First-principles data

the reaction Al(CH3O)I2* → AlI2* + CH3O* on Al-terminated D023-ZrAl3(110) was studied in RPBE//rev-vdW-DF2, where its activation energy from the adsorbed reactant equals 0.67 eV and its apparent activation energy relative to the gas-phase reactant equals -1.27 eV.
the reaction SiI3OC(CH3)(CHC(CH3)(O))* → SiI2OC(CH3)(CHC(CH3)(O))* + I* on Ni/Si-terminated NiSi(010) (axes b < a < c) was studied in rev-vdW-DF2 (remark: this method missed its lab check; a lower, chelated state may have been missed; the barrier may be too low, as DFT didn't follow the whole path; it probably has a faster way to split), where its activation energy from the adsorbed reactant equals 0.27 eV.
Within RPBE//rev-vdW-DF2, the reaction TiCp2* → Ti(cyclo[CCHCHCHCH])(Cp)* + H* on Si-terminated TiSi(210) (axes b < c < a) (remark: the surface itself rearranges) is found to have an activation energy from the adsorbed reactant of 0.35 eV.
the surface reaction Ir(hfac)(CO)2* -> Ir(CF3C(O)CC(CF3)O)(CO)2* + H* over the (211) facet of Ir precovered with 5.5 CH3 per nm² (1.82 nm² cell, hfac: hexafluoroacetylacetonate) was studied in RPBE//rev-vdW-DF2 (remark: the reactant is unbound in this method, so this means little), where its activation energy from the adsorbed reactant equals 0.48 eV.
the reaction NiCp(NO)* → Ni(Cp)* + NO* on Si-terminated NiSi2(111) precovered with 7.8 Cl per nm² (1.15 nm² cell) was studied in rev-vdW-DF2 (remark: this method missed its lab check on clean surfaces' barriers; an adsorbed state may be short-lived; the surface itself rearranges; the layer rearranges into a higher form than its reference, and a lower one may exist; only an estimate, as no saddle converged), where its activation energy from the adsorbed reactant equals 1.03 eV.
the reaction Hf(NH3)Cp2Cl* → HfCp2Cl* + NH3* on Hf/N-terminated HfN(100) was studied in RPBE//rev-vdW-DF2, where its activation energy from the adsorbed reactant equals 0.70 eV.
Within RPBE//rev-vdW-DF2, the reaction Al(dmap)(CH3)* → Al(dmap)* + CH3* on Al/Ni-terminated NiAl(110) precovered with 3.2 Al(CH3) per nm² (0.94 nm² cell, dmap: 1-dimethylamino-2-propoxide) is found to have an activation energy from the adsorbed reactant of 0.82 eV, an E_a,rev (from separately adsorbed products) of 0.30 eV and a coverage-induced shift of the transition-state energy from its clean-surface value, both relative to the gas phase of 0.73 eV.
H2* → 2 H* on Al-terminated RuAl(100) at 14.9 Al nm⁻² precoverage (1.07 nm² cell) was studied in RPBE//rev-vdW-DF2 (remark: the layer is metastable), where its activation energy from the adsorbed reactant equals 0.78 eV, its E_a,rev (from separately adsorbed products) equals 0.88 eV, its apparent activation energy relative to the gas-phase reactant equals 0.80 eV and its coverage-induced shift of the transition-state energy from its clean-surface value, both relative to the gas phase equals -0.19 eV.
Within rev-vdW-DF2, the reaction SiH2I2* → SiH2I* + I* on Si-terminated Mo3Si(110) precovered with 14.8 F per nm² (1.35 nm² cell) (remark: this method missed its lab check on clean surfaces' barriers; the surface itself rearranges; the layer rearranges into a lower form than its reference; an adsorbed state may be short-lived; it may split as it lands; the layer has a lower arrangement that the search missed; counts from the reactant's rearranged layer; the top may be too high, as its layer is in a higher form than the reactant's; may include a further rebuilding of the surface; only an estimate, as no saddle converged) is found to have an activation energy from the adsorbed reactant of 2.25 eV.
*HCOOH → *HCOO + *H on Rh(111) predosed with fluorine to 9.9 atoms nm⁻² (1.01 nm² cell) was studied in r²SCAN+rVV10//rev-vdW-DF2 (remark: the same calculation in rev-vdW-DF2 missed its lab check on clean surfaces' barriers; the barrier may be too high, as the path starts above the reactants' lowest state; the slab's lower magnetic state isn't used), where its activation energy from the adsorbed reactant equals 1.43 eV and its E_a,rev (from separately adsorbed products) equals 0.96 eV.
the reaction MoO2I* → MoOI* + O* on Mo(111) was studied in rev-vdW-DF2 (remark: this method missed its lab check; a pose with a barely broken bond is lower), where its activation energy from the adsorbed reactant equals 0.66 eV.
Within rev-vdW-DF2, the reaction CH3CHCH2* → CH3CCH2* + H* on Al/Cu-terminated θ-CuAl2(101) (remark: this method missed its lab check) is found to have an activation energy from the adsorbed reactant of 1.12 eV and an apparent activation energy relative to the gas-phase reactant of 0.71 eV.
the reaction N2H4* → 2 NH2* on Ru(0001) precovered with 1.9 (MeCp) per nm² (1.59 nm² cell) was studied in optB88-vdW//rev-vdW-DF2 (remark: the same calculation in rev-vdW-DF2 missed its lab check on clean surfaces' barriers), where its activation energy from the adsorbed reactant equals 0.30 eV and its E_a,rev (from separately adsorbed products) equals 2.17 eV.
Within rev-vdW-DF2, the reaction N(CH3)2* → CH3NCH2* + H* on Co/Si-terminated CoSi2(110) (remark: this method missed its lab check) is found to have an activation energy from the adsorbed reactant of 1.18 eV.
Within optB88-vdW//rev-vdW-DF2, the reaction Mo(N(CH3)2)4* → Mo(CH3NCH2)(N(CH3)2)3* + H* on Si-terminated tetragonal MoSi2(112) precovered with 4.8 H per nm² (1.65 nm² cell) (remark: the same calculation in rev-vdW-DF2 missed its lab check on clean surfaces' barriers; the surface itself rearranges) is found to have an activation energy from the adsorbed reactant of 1.02 eV.
the reaction H2* → 2 H* on Si-terminated TaSi2(10-12) precovered with 15.7 H per nm² (1.53 nm² cell) was studied in r²SCAN+rVV10//rev-vdW-DF2 (remark: the same calculation in rev-vdW-DF2 missed its lab check on clean surfaces' barriers; the surface itself rearranges; the layer rearranges into a lower form than its reference; the layer has a lower arrangement that the search missed; counts from the reactant's rearranged layer; the search may have missed a lower arrangement of the layer; DFT didn't follow the whole path), where its activation energy from the adsorbed reactant equals 0.95 eV.